crystal & symmetry & case & theory & remark & result \\
\hline
4H-SiC & P63mc & S on C's site next to interstitial O, 4H polytype, charge 0, Cs symmetry, atom: the defect's O, with 3 Si as neighbours & r²SCAN & the structure may be metastable in r2SCAN & on-site force constant along the stiffest axis (all other atoms fixed) 35.0 eV/Å²; middle eigenvalue of the on-site force-constant matrix with all other atoms held fixed 27.7 eV/Å²; lowest eigenvalue of the single-atom Hessian (all other atoms frozen) 11.7 eV/Å² \\
Si & - & fluorine-gallium pair ($\mathrm{F_{i}}$–$\mathrm{Ga_{Si}}$), charge 0, C1 symmetry, atom: the defect's F, with 1 Si and 1 Ga as neighbours & r²SCAN & - & on-site force constant along the stiffest axis (all other atoms fixed) 28.6 eV/Å²; middle eigenvalue of the on-site force-constant matrix with all other atoms held fixed 1.50 eV/Å²; lowest eigenvalue of the single-atom Hessian (all other atoms frozen) 0.70 eV/Å² \\
quartz (SiO$_2$) & P3$_2$21, #154 & hydrogen-sulfur pair ($\mathrm{H_{i}}$–$\mathrm{S_{O}}$), charge +1, C1 symmetry, atom: the defect's H, with 1 S as neighbours & r²SCAN & - & on-site force constant along the stiffest axis (all other atoms fixed) 21.1 eV/Å²; middle eigenvalue of the on-site force-constant matrix with all other atoms held fixed 2.66 eV/Å²; lowest eigenvalue of the single-atom Hessian (all other atoms frozen) 1.88 eV/Å²; decrease in harmonic zero-point energy on replacing hydrogen with deuterium 70 meV \\